r2SCAN+rVV10 gives a free-standing (-101) film of 8 cation layers cut from monoclinic (P21/c) HfO2 (with 2 H2O taken up on each face per 35 Å² cell) (remark: not checked against measurements) a surface stress σs parallel to the 5.18 Å side of the cell (+ tensile, − compressive) of 0.68 N/m, a surface stress in the in-plane direction orthogonal to the 5.18 Å edge of the surface cell (positive values tensile) of 1.29 N/m and a shear surface stress along the 5.18 Å cell edge (absolute value) of 0.01 N/m.